Ru4Si6Y [I-42m, #121] by PBEsol → ΔHf -0.6 eV atom⁻¹
In5CuSe6S2 [R3m] by PBEsol → ΔHf -0.5 eV atom⁻¹